Computed values

crystal & system & theory & remark & result \\
\hline
molybdenum (100) surface, bare before adsorption, with 7.6 × 10¹⁴ S atoms/cm² adsorbed & reaction S(g) → S(surface), surface area of 0.79 nm² per cell & r2SCAN+rVV10 & this method missed its lab check; r2SCAN+rVV10's magnetism here may be an artefact & average reaction energy from zero to this coverage -6.34 eV \\
initially bare Si0.5Ge0.5(100), with buckled dimers (p(2×2)), after adsorbing 9.8 Br per nm² & reaction 1/2 Br2(g) → Br(surface), 1.23 nm² cell & (RPA+rSE)@PBEsol//r2SCAN+rVV10 & r2SCAN+rVV10 missed its lab check on metals; a rebuilt layer, which a real surface needn't reach; one random arrangement of the alloy & average reaction energy from zero to this coverage -1.70 eV \\
initially bare (0001) surface of α-Al$_2$O$_3$ after O → 2 F exchange at 2.9 O sites per nm² & reaction O(surface) + F2(g) → 2 F(surface) + 1/2 O2(g), surface area of 1.37 nm² per cell & r2SCAN+rVV10 & not checked against measurements & average reaction energy from zero to this coverage -6.10 eV \\
aluminum (111) surface, bare before adsorption, with 7.3 × 10¹⁴ F atoms/cm² adsorbed & reaction HF(g) → F(surface) + 1/2 H2(g), surface area of 0.83 nm² per cell & rev-vdW-DF2//r2SCAN+rVV10 & r2SCAN+rVV10 missed its lab check; a rebuilt layer, which a real surface needn't reach & average reaction energy from zero to this coverage -1.69 eV \\
hydroxylated bixbyite In$_2$O$_3$ (111) slab, 3.4 bridging OH per nm², 0.6 OH per nm² replaced by F & reaction OH(surface) + 1/2 F2(g) → F(surface) + 1/2 O2(g) + 1/2 H2(g), surface area of 1.78 nm² per cell & HSE06//r2SCAN+rVV10 & not checked against measurements & average reaction energy from zero to this coverage -0.73 eV \\
copper (111) surface, bare before adsorption, with 9.1 × 10¹⁴ Cl atoms/cm² adsorbed & reaction Cl(g) → Cl(surface), surface area of 0.66 nm² per cell & rev-vdW-DF2//r2SCAN+rVV10 & r2SCAN+rVV10 missed its lab check & average reaction energy from zero to this coverage -3.00 eV \\
H-terminated Si(111) (one H per top Si atom) with 7.8 H per nm² replaced by Br & reaction H(surface) + HBr(g) → Br(surface) + H2(g), surface area of 1.15 nm² per cell & rev-vdW-DF2//r2SCAN+rVV10 & r2SCAN+rVV10 missed its lab check on metals & average reaction energy from zero to this coverage -0.83 eV; average ΔE of reaction over the coverage range from 5.2 per nm² to the present coverage -0.72 eV \\
hydroxylated monoclinic HfO$_2$(001) with a bridging OH coverage of 7.6 per nm², in which 3.8 OH per nm² have been replaced by F & reaction OH(surface) + HF(g) → F(surface) + H2O(g), surface area of 1.05 nm² per cell & rev-vdW-DF2//r2SCAN+rVV10 & not checked against measurements & average reaction energy from zero to this coverage -0.42 eV; average ΔE of reaction over the coverage range from 1.9 per nm² to the present coverage -0.41 eV \\
tungsten (110) surface, bare before adsorption, with 3.5 × 10¹⁴ O atoms/cm² adsorbed & reaction 1/2 O2(g) → O(surface), surface area of 0.85 nm² per cell & RPBE//r2SCAN+rVV10 & r2SCAN+rVV10 missed its lab check & average reaction energy from zero to this coverage -3.88 eV; average ΔE of reaction over the coverage range from 1.2 per nm² to the present coverage -3.92 eV \\
rearranged form of fluorinated rutile TiO2(110), with terminal F and bridging F, after replacing 5.2 O per nm² by 2 F each & reaction O(surface) + 2 HF(g) → 2 F(surface) + H2O(g), surface area of 1.15 nm² per cell & RPBE//r2SCAN+rVV10 & not checked against measurements; a rebuilt layer, which a real surface needn't reach; sensitive to the slab's thickness & average reaction energy from zero to this coverage -0.83 eV; average ΔE of reaction over the coverage range from 3.5 per nm² to the present coverage -1.14 eV \\
TiN (100) surface, bare before adsorption, with 5.6 × 10¹⁴ Cl atoms/cm² adsorbed & reaction HCl(g) → Cl(surface) + 1/2 H2(g), surface area of 0.71 nm² per cell & RPBE//r2SCAN+rVV10 & not checked against measurements & average reaction energy from zero to this coverage -1.08 eV \\
reconstructed, initially clean β-Ga$_2$O$_3$(010) slab with 2 Cl substituted for each of 5.1 O atoms per nm² & reaction O(surface) + 2 HCl(g) → 2 Cl(surface) + H2O(g), surface area of 1.37 nm² per cell & r2SCAN+rVV10 & not checked against measurements; a rebuilt layer, which a real surface needn't reach & average reaction energy from zero to this coverage -1.96 eV; average ΔE of reaction over the coverage range from 2.9 per nm² to the present coverage -1.36 eV \\
initially bare Pt(111), after adsorbing 15.0 O per nm² & reaction H2O(g) → O(surface) + H2(g), 0.80 nm² cell & rev-vdW-DF2//r2SCAN+rVV10 & r2SCAN+rVV10 missed its lab check; a rebuilt layer, which a real surface needn't reach; r2SCAN+rVV10's magnetism here may be an artefact & average reaction energy from zero to this coverage 1.57 eV \\
iridium (111) surface, bare before adsorption, with 3.9 × 10¹⁴ N atoms/cm² adsorbed & reaction 1/2 N2(g) → N(surface), surface area of 0.76 nm² per cell & RPBE//r2SCAN+rVV10 & r2SCAN+rVV10 missed its lab check & average reaction energy from zero to this coverage 0.26 eV; average ΔE of reaction over the coverage range from 1.3 per nm² to the present coverage 0.31 eV \\
HBr/Ge(100) at a coverage of 1.6 HBr per nm², starting from the clean p(2×2) buckled-dimer surface & reaction HBr(g) → HBr(surface, split or whole), surface area of 1.28 nm² per cell & HSE06//r2SCAN+rVV10 & r2SCAN+rVV10 missed its lab check on metals & average reaction energy from zero to this coverage -1.94 eV; average ΔE of reaction over the coverage range from 0.8 per nm² to the present coverage -1.95 eV \\
Cl-exchanged α-cristobalite SiO$_2$(101) (initially 4.9 single silanols per nm², 3.7 OH per nm² replaced by Cl) & reaction OH(surface) + 1/2 Cl2(g) → Cl(surface) + 1/2 O2(g) + 1/2 H2(g), surface area of 1.63 nm² per cell & RPBE//r2SCAN+rVV10 & not checked against measurements & average reaction energy from zero to this coverage 1.61 eV \\